Sc3MgCu2 [P4/mmm] / r²SCAN / superconducting temperature at other mu star (0.10): 1.3 K / superconducting temperature at other mu star (0.16): 0.44 K